Computed values

PBE0@PBE predicts that Al2LuO9Y3 (space group No. 157) has a calculated electronic band gap of 6.39 eV.
PET-OMat-S (machine-learned potential) gives the (10-10) surface plane of NiAs-type IrSn (3.5 Å thick film) a surface formation energy of 1.23 J m-2.